Simulation summary

crystal & space group & case & theory & remark & result \\
\hline
WMoO$_6$ & Amm2 & - & DFT (r2SCAN) & - & refractive index for polarisation parallel to the a-axis 2.494; refractive index for light polarized along the b axis 2.200; n (E ∥ c) 2.065 \\
BaAg$_2$SnS$_4$ & I222 & holes & HSE06 + spin-orbit coupling & - & Seebeck coefficient S at T = 300 K and doping concentration 1e+18 cm⁻³ 397 uV/K; Seebeck coefficient S at T = 300 K and doping concentration 1e+19 cm⁻³ 207 uV/K; Seebeck coefficient S at T = 300 K and doping concentration 1e+20 cm⁻³ 66 uV/K \\
Ba2PtZrO6 & Fm-3m & - & DFT (r2SCAN) & - & centroid of the Ba-projected phonon DOS 110 1/cm; centroid of the Pt-projected phonon DOS 202 1/cm; centroid of the Zr-projected phonon DOS 235 1/cm; centroid of the O-projected phonon DOS 409 1/cm \\
SrLaTa$_2$O$_3$N$_3$ & P1 & - & DFT (r2SCAN) & signs depend on the cell's orientation & electrooptic constant r$_{53}$ -1.59 pm/V; electrooptic constant r$_{52}$ 1.40 pm/V; electrooptic constant r$_{21}$ 1.21 pm/V; electrooptic constant r$_{11}$ -0.90 pm/V; electrooptic constant r$_{63}$ 0.83 pm/V; electrooptic constant r$_{43}$ 0.06 pm/V \\